Task: estimate the HISS+SOC result for monoclinic Ge3Nb2Zr2 (space group C2/m) (+2.25% (001) biaxial strain, out-of-plane dimension fixed).
Answer: D(E) averaged from about 0.2 eV below to about 0.2 eV above EF 0.324 states/eV per atom

Task: estimate the GGA-PBEsol result for tetragonal Cu4FeNi4 (space group I4/mmm).
Answer: D(E) averaged from about 0.2 eV below to about 0.2 eV above EF 0.735 states/eV per atom, spin polarization around the Fermi energy -49.22 % and largest local magnetic moment (spin contribution) 2.854 μB

Task: estimate the HSE result for Zr2TeSe (space group P-6m2).
Answer: D(E) averaged from about 0.2 eV below to about 0.2 eV above EF 0.263 states/eV per atom and Fermi velocity averaged over the Fermi surface 4.606 10⁵ m/s

Q: What does r²SCAN give for monoclinic Ag2AuSb4 (space group C2/m) (-1% equibiaxial strain in (001))?
A: The D(E) averaged from about 0.2 eV below to about 0.2 eV above EF is 0.503 states/eV per atom, the strain energy is 0.250 meV atom⁻¹ and the average in-plane stress (σxx + σyy)/2 (tensile > 0) is -0.134 GPa.

Task: estimate the r²SCAN result for RuPd3Ge2Si2 (space group P4mm) (+0.75% biaxial strain in the (001) plane).
Answer: D(E) averaged from about 0.2 eV below to about 0.2 eV above EF 0.186 states/eV per atom, spin polarization around the Fermi energy 15.96 %, largest local magnetic moment (spin contribution) 0.607 μB, strain energy 1.019 meV atom⁻¹ and average in-plane stress (σxx + σyy)/2 (tensile > 0) 1.657 GPa

Q: What does MS2 give for monoclinic Ba2CaO6Ta (space group C2/m) (+1% equibiaxial strain in (001))?
A: The D(E) averaged from about 0.2 eV below to about 0.2 eV above EF is 0.899 states/eV per atom.

Q: What does MS-B86bl give for tetragonal F5Fr2Pd (space group P4/mmm) (-1% equibiaxial strain in (001))?
A: The D(E) averaged from about 0.2 eV below to about 0.2 eV above EF is 0.073 states/eV per atom.

Q: What does GGA-PBEsol give for Sr2ZrTaO6 (space group Fm-3m) (-1.5% uniaxial strain along [110])?
A: The D(E) averaged from about 0.2 eV below to about 0.2 eV above EF is 0.190 states/eV per atom, the strain energy is 1.692 meV atom⁻¹ and the uniaxial stress σ (positive in tension) is -2.652 GPa.

Q: What does PBEsol+SOC give for tetragonal LaMnSb2 (space group P4/nmm)?
A: The D(E) averaged from about 0.2 eV below to about 0.2 eV above EF is 0.972 states/eV per atom, the largest local magnetic moment (spin contribution) is 3.286 μB and the largest single-atom μ_orb (magnitude) is 0.060 μB.

Task: estimate the r²SCAN+SOC result for trigonal Pb3Pt2 (space group P-3m1) (with the lattice vectors of Pt2In3).
Answer: D(E) averaged from about 0.2 eV below to about 0.2 eV above EF 0.395 states/eV per atom

Q: What does r²SCAN+D3(BJ) give for Ti2GaN (space group P63/mmc)?
A: The D(E) averaged from about 0.2 eV below to about 0.2 eV above EF is 0.388 states/eV per atom.

Q: What does DFT-LDA give for rhombohedral BaCl6Mo (space group R-3)?
A: The D(E) averaged from about 0.2 eV below to about 0.2 eV above EF is 0.730 states/eV per atom, the spin polarization around the Fermi energy is 100 % and the largest local magnetic moment (spin contribution) is 1.507 μB.